With HSE06, we obtain for a defect pair of a Cl substitutional on O and a N substitutional on O in monoclinic gallium(III) oxide (charge +1, spin 1/2, on the O site with 3 Ga at a mean 1.91 Å and the O site with 3 Ga at a mean 1.87 Å, about C1 symmetry, nucleus: Ga with 1 N at 1.93 Å, 4 O at 1.93 to 2.12 Å and 1 Cl at 2.41 Å, 1.93 Å from the atom with the most spin) (remark: the isotropic part lacks core polarization) an isotropic hyperfine parameter a(⁶⁹Ga) of -127 MHz and an axial hyperfine coupling constant b of ⁶⁹Ga (with A∥ = a + 2b) of 1.98 MHz.

With HSE06, we obtain for Li on Ga's site next to Mn on Ga's site in wurtzite GaN (P63mc) (charge +1, spin 1/2, about Cs symmetry, nucleus: Ga with 4 N at 1.92 to 1.96 Å, 6.12 Å from the atom with the most spin, mean of 2 alike) (remark: the ground state is unsure; may not be the lowest state of this charge; may be spin-contaminated; the isotropic part lacks core polarization) an isotropic hyperfine parameter a(⁶⁹Ga) of 93.9 MHz and an axial hyperfine coupling constant b of ⁶⁹Ga (with A∥ = a + 2b) of 0.33 MHz.

With HSE06, we obtain for B on Ga's site next to a vacancy of As in zinc-blende GaAs (F-43m) (charge 0, spin 1/2, about Cs symmetry, nucleus: Ga with 3 As at 2.50 to 2.62 Å and 1 Ga at 2.86 Å, 4.15 Å from the atom with the most spin, mean of 2 alike) (remark: this charge is never the stable one; rough, as it's sensitive to the k-mesh; the isotropic part lacks core polarization) an isotropic hyperfine parameter a(⁶⁹Ga) of 55.0 MHz and an axial hyperfine coupling constant b of ⁶⁹Ga (with A∥ = a + 2b) of 1.43 MHz.